Computed values

- FrNa2S4Sb (space group I-42m, #121): HISS calculated smallest direct gap 4.068 eV
- AlCu2InSSe3 (space group P1, #1), neutral Xe interstitial, supercell size: 40 atoms: r2SCAN largest shift of a host atom 1.804 Å